Simulation summary

* bare Mo(110), surface Mo atom (bonded to H and 10 Mo; level with the adsorbate-free surface's top heavy atom; one of 2 alike) beside reacted NiCp2 (split into C10H9Ni (on Mo) and H (on Mo)), coverage 0.89 per nm²: r2SCAN+rVV10 (remark: other products may be lower) r(Mo-H) 1.89 Å, shortest Mo-Mo bond distance 2.65 Å, longest Mo–Mo bond length 3.11 Å